First-principles data

RPBE ΔSCF on r2SCAN+rVV10 geometries gives a surface Ni atom (bonded to 4 Si, and to N of the adsorbate; level with the adsorbate-free surface's top heavy atom) beside adsorbed atomic N on bare NiSi(010), in the setting Pnma, whose b is the shortest axis (coverage 0.89 per nm²) (remark: its lab check passed, but had no case like this; the thin slab distorts; the surface is metastable, as it has a lower form) a core-level Ni 2p3/2 binding-energy shift (relative to the substrate's own line) of -0.97 eV.